When the etch step (*O)2SiF(OH) + HF(g) + H2O(g) → (*O)SiF2(OH) + *OH + H2O(g) (HF breaking the Si-O back bond, with H2O as the proton's relay) on amorphous SiO2 surface with 4.1 OH nm⁻² (at a site where one Si atom starts bonded to F at 1.59, O at 1.59, O at 1.61, O at 1.63 Å, 1.45 nm² cell) is calculated with ωB97M-V//r²SCAN+rVV10 (remark: r2SCAN+rVV10 missed its lab check on barriers; one patch of a glass that a learned potential made; one site of one small amorphous model; the reference surface relaxed to a lower form; the surface is metastable, as it has a lower form), the activation energy from an intermediate is 0.35 eV, the apparent activation barrier relative to the separated reactants is -0.82 eV and the reverse activation barrier relative to an intermediate is 0.30 eV.

We ran rev-vdW-DF2//r²SCAN+rVV10 on the reaction Si-H* + Ru(C6H6)(chd) → Si-Ru(chd)(C6H6·H)* (Ru(C6H6)(chd) = (benzene)(1,3-cyclohexadiene)ruthenium) on Si(100) (2×1) reconstructed surface with every dimer atom capped by one H (1.18 nm² cell) (remark: r2SCAN+rVV10 missed its lab check on barriers; a higher saddle may lie on the way; a lower path may exist; an unconfirmed saddle) and found that its E_a from the adsorbed state is 0.86 eV and its ΔE_TS (vs. separated reactants) is 0.31 eV.

We ran ωB97M-V//r²SCAN+rVV10 with a CCSD(T) cluster correction on the reaction SiCl2(g) + Cl* → SiCl3* (insertion in a surface bond) at a surface Ge atom next to Si on Cl/Si(001)-(2×1) (2.36 nm² cell) (remark: not checked against measurements) and found that its activation barrier from the adsorbed state is 0.40 eV, its relative energy of the transition state (zero = separated reactants) is 0.09 eV, its reverse reaction barrier is 2.12 eV and its max(E_j − E_i) over all states i and later states j of the reaction path is 0.40 eV.

When the reaction Hf-N-H* + Si2Cl6 → Hf-N-Si(SiCl3)Cl2* + HCl (next cycle's ligand exchange; following N-H* + HfCl4 → N-HfCl3* + HCl and then N-HfCl3* + NH3 → N-HfCl2(NH2)* + HCl and then N-HfCl2(NH2)* + NH3 → N-HfCl(NH2)2* + HCl and then N-HfCl(NH2)2* + NH3 → N-Hf(NH2)3* + HCl; the grafted Hf is bonded to one N and two NH2 of the surface; SiCl3 = trichlorosilyl) on β-Si3N4(0001) surface with 6.0 NH2/nm² and 6.0 NH/nm² (1.50 nm² cell) is calculated with HSE06-D3(BJ)//r²SCAN+rVV10 (remark: r2SCAN+rVV10 missed its lab check on barriers; a higher saddle may lie on the way; a lower path may exist), the activation barrier from the adsorbed state is 0.53 eV, the relative energy of the transition state (zero = separated reactants) is -1.44 eV, the E_a,rev (from an intermediate) is 0.06 eV and the E_a,overall incl. desorption (largest energy increase from any state to a later one) is 1.23 eV.